Computed values

| Crystal | Symmetry | Method | Bulk modulus B_0 [GPa] |
|---|---|---|---|
| Cu2MgSiTe4 | I-42m | PBEsol | 54 |
| La₂ZnO₄ | Pnma | r²SCAN+rVV10 | 88 |
| Nb₂OsB₂ | P4/mnc | r2SCAN | 300 |
| NaAg₇Cr₈Hf₈S₃₂ | Fmm2 | r2SCAN | 79 |
| Ni2Be | I4/mmm | PBEsol | 211 |
| NaEuHg6 | P-6m2 | r2SCAN | 35 |
| NaCaAsO₄ | Pnma | r2SCAN | 69 |
| MnRuAs | P-62m | r2SCAN | 172 |
| Ca4Co3O10 | P21/c | r2SCAN | 118 |
| CaMg₇Ni₁₆O₃₂ | I-42m | r²SCAN+U | 163 |
| LaGaBi₂ | P6/mmm | r²SCAN+rVV10 | 59 |
| Y₄Al₂O | I4/mmm | r²SCAN+rVV10 | 72 |
| NiP | Pbca | r2SCAN | 163 |
| PbSi₇ | P-43m | r²SCAN+rVV10 | 84 |
| Sc₄Ge₃ | I-43d | r2SCAN | 87 |
| ScNi₄P₂ | P4₂/mnm | r2SCAN | 194 |